Calculated properties

Calculations on the transition state of the gas-phase abstraction TiCpCl3 + SiH3 → TiCpCl2 + SiH3Cl (reaction path with 2S+1 = 2) with ωB97X-D3(BJ) yield a magnitude of the imaginary vibrational frequency of 303 cm-1, a length of the extra titanium-silicon bond connecting the two reaction partners of 4.04 Å, a Mayer bond order (MBO) of the additional Ti–Si bond linking the reactants of 0.13, a net charge of the first reactant fragment from Hirshfeld population analysis of 0.03 e and a net spin population on the first reactant fragment of 0.26.
Calculations on the TS of the oxidative addition Co(CO)3(g) + HCl(g) → CoHCl(CO)3(g) (reaction path with 2S+1 = 2) with ωB97X-D3(BJ) yield a magnitude of the imaginary vibrational frequency of 412 cm-1, a net charge of the first reactant fragment from Hirshfeld population analysis of -0.15 e and a net spin population on the first reactant fragment of 0.99.
Calculations on the transition state of the gas-phase ligand exchange Si(OCH3)4 + Al(CH3)3 → Si(CH3)(OCH3)3 + Al(CH3O)(CH3)2 (singlet path) with ωB97X-D3(BJ) yield a magnitude of the imaginary vibrational frequency of 173 cm-1 and a net charge of the first reactant fragment from Hirshfeld population analysis of 0.04 e.
Calculations on the transition state of the gas-phase ligand exchange TiBr4 + Al(C2H5)3 → Ti(C2H5)Br3 + Al(C2H5)2Br (singlet path, step 2 of 2) with ωB97X-D3(BJ) yield a magnitude of the imaginary vibrational frequency of 49 cm-1 and a net charge of the first reactant fragment from Hirshfeld population analysis of -0.17 e.
With ωB97X-D3(BJ), we obtain for the TS of the oxidative addition RhCl(CO)(g) + HI(g) → RhHClI(CO)(g) (S = 0 pathway) a magnitude of the imaginary vibrational frequency of 634 cm-1 and a net charge of the first reactant fragment from Hirshfeld population analysis of -0.23 e.
With ωB97X-D3(BJ), we obtain for the transition state of the gas-phase reaction Si(CH3)3(NHSi(CH3)3) + cyclo[CH2SiH2CH2SiH2] → Si(CH3)3(CH2SiH2CH2SiH2NHSi(CH3)3) (singlet path; second reactant: a molecular model of a carbosilane ring of two Si; surface modeled: a low-k organosilicate) a magnitude of the imaginary vibrational frequency of 171 cm-1 and a net charge of the first reactant fragment from Hirshfeld population analysis of 0.25 e.
Calculations on the WF6 + AlH3 → WHF5 + AlH2F TS (ligand exchange, gas phase) (spin multiplicity 1, reaction step 2/2) with ωB97X-D3(BJ) yield a magnitude of the imaginary vibrational frequency of 188 cm-1, a length of the extra tungsten-aluminum bond connecting the two reaction partners of 3.02 Å, a Mayer bond order (MBO) of the additional W–Al bond linking the reactants of 0.13, a length of the extra fluorine-aluminum bond connecting the two reaction partners of 2.44 Å, a Mayer bond order (MBO) of the additional F–Al bond linking the reactants of 0.13 and a net charge of the first reactant fragment from Hirshfeld population analysis of -0.14 e.
With ωB97X-D3(BJ), we obtain for the transition state of the gas-phase ligand exchange Ga(CH3)3 + SiH3N(CH3)2 → Ga(N(CH3)2)(CH3)2 + SiH3CH3 (S = 0 pathway) a magnitude of the imaginary vibrational frequency of 312 cm-1, a length of the extra gallium-silicon bond connecting the two reaction partners of 2.86 Å, a Mayer bond order (MBO) of the additional Ga–Si bond linking the reactants of 0.13 and a net charge of the first reactant fragment from Hirshfeld population analysis of 0.05 e.
With ωB97X-D3(BJ), we obtain for the transition state for the gas-phase abstraction reaction Hf(CH3O)4 + H → Hf(CH3O)3(HCHO) + H2 (reaction path with 2S+1 = 2) a magnitude of the imaginary vibrational frequency of 1330 cm-1, a net charge of the first reactant fragment from Hirshfeld population analysis of 0.05 e and a net spin population on the first reactant fragment of 0.54.
Calculations on the TS of WCl5(g) + Si(NH2)4(g) → W(NHSi(NH2)3)Cl4(g) + HCl(g) (doublet path, step 2 of 2; second reactant: a molecular model of an amino group; surface modeled: silicon nitride) with ωB97X-V (remark: another of the model's groups binds in the highest saddle, which may lie too low) yield a magnitude of the imaginary vibrational frequency of 45 cm-1, a length of the extra tungsten-nitrogen bond connecting the two reaction partners of 2.23 Å, a Mayer bond order (MBO) of the additional W–N bond linking the reactants of 0.60, a length of the extra chlorine-silicon bond connecting the two reaction partners of 3.36 Å, a Mayer bond order (MBO) of the additional Cl–Si bond linking the reactants of 0.13 and a net charge of the first reactant fragment from Hirshfeld population analysis of -0.42 e.
Calculations on the transition state of the gas-phase oxidative addition IrCl3 + H2 → IrH2Cl3 (singlet path, step 2 of 2) with ωB97X-D3(BJ) yield a magnitude of the imaginary vibrational frequency of 373 cm-1 and a net charge of the first reactant fragment from Hirshfeld population analysis of -0.10 e.
With ωB97X-D3(BJ), we obtain for the CuCl + AlH(CH3)2 → CuH + Al(CH3)2Cl TS (ligand exchange, gas phase) (spin multiplicity 1, reaction step 1/2) a magnitude of the imaginary vibrational frequency of 134 cm-1, a length of the extra copper-aluminum bond connecting the two reaction partners of 2.37 Å, a Mayer bond order (MBO) of the additional Cu–Al bond linking the reactants of 0.22, a length of the extra copper-carbon bond connecting the two reaction partners of 2.18 Å, a Mayer bond order (MBO) of the additional Cu–C bond linking the reactants of 0.39 and a length of the extra copper-hydrogen bond connecting the two reaction partners of 2.01 Å.
Calculations on the TaI5 + N2H4 → Ta(NH2NH)I4 + HI protolysis transition state in the gas phase (spin multiplicity 1, reaction step 1/2) with ωB97X-D3(BJ) yield a magnitude of the imaginary vibrational frequency of 45 cm-1, a length of the extra iodine-hydrogen bond connecting the two reaction partners of 2.39 Å, a Mayer bond order (MBO) of the additional I–H bond linking the reactants of 0.21 and a net charge of the first reactant fragment from Hirshfeld population analysis of -0.36 e.
Calculations on the TiF4 + AlH3 → TiHF3 + AlH2F TS (ligand exchange, gas phase) (spin multiplicity 1, reaction step 2/2) with ωB97X-D3(BJ) yield a magnitude of the imaginary vibrational frequency of 70 cm-1, a length of the extra titanium-aluminum bond connecting the two reaction partners of 2.67 Å, a Mayer bond order (MBO) of the additional Ti–Al bond linking the reactants of 0.42, a length of the extra titanium-hydrogen bond connecting the two reaction partners of 1.88 Å, a Mayer bond order (MBO) of the additional Ti–H bond linking the reactants of 0.43 and a net charge of the first reactant fragment from Hirshfeld population analysis of -0.20 e.
Calculations on the transition state of the gas-phase protolysis MoOCl4 + HN(CH3)2 → MoO(N(CH3)2)Cl3 + HCl (S = 0 pathway) with ωB97X-D3(BJ) yield a magnitude of the imaginary vibrational frequency of 912 cm-1 and a net charge of the first reactant fragment from Hirshfeld population analysis of -0.11 e.
With ωB97X-D3(BJ), we obtain for the Pt(CH2CHCH2)2 + Al(CH3)3 → Pt(CH2CHCH2)(CH3) + Al(CH2CHCH2)(CH3)2 TS (ligand exchange, gas phase) (S = 0 pathway) a magnitude of the imaginary vibrational frequency of 162 cm-1, a length of the extra platinum-aluminum bond connecting the two reaction partners of 2.53 Å, a Mayer bond order (MBO) of the additional Pt–Al bond linking the reactants of 0.30 and a net charge of the first reactant fragment from Hirshfeld population analysis of 0.20 e.